Q: What does LDA give for LiHf₂N₃ (space group C2/m) (remark: doubtful)?
A: The average electron effective mass is 0.60 m_0.

Q: What does r²SCAN give for the (112̄0) FeNi₆ surface (space group R3̄) (9.8 Å slab)?
A: The specific surface energy is 2.63 J/m^2.

Q: What does MACE-MPA-0 (machine-learned potential) give for LiCdInSe₃ (space group Cm)?
A: The bulk modulus is 32 GPa.

Q: What does r²SCAN give for Sr₂PdLiAs₂ (space group Amm2)?
A: The D(E) averaged from about 0.4 eV below to about 0.4 eV above EF is 0.469 states/eV per atom.

Q: What does LDA give for the (11-20) surface of InAl3PAs3 (space group P3m1) (6.1 Å film) (remark: doubtful: it includes the strain energy of another functional's geometry)?
A: The specific surface energy is 0.81 J/m^2.

Q: What does GGA-PBEsol give for InPS₂Se₂ (space group C2)?
A: The bulk modulus is 20 GPa.

Task: estimate the GGA-PBEsol result for Mg4SiGeO8 (space group P3m1).
Answer: speed of sound (longitudinal, polycrystalline) 7.489 km/s, polycrystalline shear wave velocity 4.237 km/s and ΘD (elastic) 635.4 K

Q: What does GGA-PBEsol give for a neutral N interstitial in Ta5Cu4Ge4 (space group P-1) (26-atom cell) (remark: doubtful: it relaxed to a cell whose proportions differ from the given one's by over 8%)?
A: The D(E) averaged from about 0.4 eV below to about 0.4 eV above EF is 0.354 states/eV per atom.

Q: What does revTPSS give for SrMg₂Zn₂O₅ (space group C2/m) (remark: doubtful: it includes the strain energy of another functional's geometry)?
A: The excess enthalpy over a mechanical mixture of C2/m SrMg₄O₅ and C2/m SrZn₄O₅ is -20.13 meV atom⁻¹.

Task: estimate the GGA-PBEsol result for the (110) Fe₃Al₂B₂ surface (space group Cmmm) (5.7 Å slab).
Answer: D(E) averaged from about 0.2 eV below to about 0.2 eV above EF 0.710 states/eV per atom, electron spin polarization in an energy window around EF -29.39 % and maximum local spin moment 2.026 Bohr magnetons

Task: estimate the r²SCAN result for AuNiSb (space group F4̄3m).
Answer: D(E) averaged from about 0.4 eV below to about 0.4 eV above EF 0.533 states/eV per atom

Q: What does HSE give for the (010) LaCu₂F₆ surface (space group C2/m) (8.1 Å slab)?
A: The magnetization M is 0.11 μB per atom.

Q: What does GGA-PBEsol give for the (010) Cd₂HgS₂Se surface (space group Imm2) (6.3 Å slab)?
A: The EA is 4.35 eV.

Task: estimate the GGA-PBEsol result for the (101) WMo₄Si₃ surface (space group I4/mcm) (6.6 Å slab).
Answer: D(E) averaged from about 0.2 eV below to about 0.2 eV above EF 0.840 states/eV per atom

Q: What does HSE give for NbPd₉Ag₂ (space group P4/mmm)?
A: The D(E) averaged from about 0.4 eV below to about 0.4 eV above EF is 0.511 states/eV per atom.

Q: What does HSE give for the V_Pt[0] defect in Pt₃Pd₃Ge₂Si (space group P3) (27-atom supercell)?
A: The D(E) averaged from about 0.4 eV below to about 0.4 eV above EF is 0.178 states/eV per atom.

Task: estimate the GGA-PBEsol result for a (100) film of BaAu4As2 (about 12 Å thick (on the ordered crystal's own axes), with Hg for the outermost Au).
Answer: mean NN distance 2.689 Å, height difference Δz between the highest and lowest atoms 13.02 Å and nearest-neighbour distance from a substitution site to the rest of the slab 2.942 Å

Q: What does rVV10 give for Zr₃VSe₈ (space group R3̄m)?
A: The enthalpy of formation is -1.09 eV/atom.

Q: What does PBE0 give for the P_Si defect (site 3 of 6) in ordered Sn₀.₃Ge₀.₁Si₀.₆ (space group Cm) (1 of 18 replaced) (remark: doubtful)?
A: The total magnetic moment per cell is 0.500 Bohr magnetons and the maximum local spin moment is 0.036 Bohr magnetons.

Q: What does HSE give for Zr₃Pt₄Si₄ (space group Immm)?
A: The average volume per atom is 16.1 A^3/atom.

Q: What does LDA (VWN) give for the (110) Mg₃Zn₂In surface (space group P4/mmm) (4.6 Å slab) (remark: doubtful: it includes the strain energy of another functional's geometry)?
A: The specific surface energy is 0.82 J/m^2.

Q: What does GGA-PBEsol give for the Zr_Rh[0] defect in Zr₂MoRh (space group P4/mmm) (32-atom supercell)?
A: The D(E) averaged from about 0.4 eV below to about 0.4 eV above EF is 0.827 states/eV per atom.

Q: What does mBEEF give for the V_Cd[0] defect in Cd₂HgS₂Te (space group Imm2) (30-atom simulation cell, with respect to the elemental phases) (remark: doubtful: it includes the strain energy of another functional's geometry)?
A: The formation enthalpy is 3.18 eV.

Q: What does GGA-PBEsol give for the Zr_Hf defect in Hf₂Mo₃Si (space group P6₃/mmc) (x_Zr = 8.33%)?
A: The D(E) averaged from about 0.4 eV below to about 0.4 eV above EF is 0.694 states/eV per atom.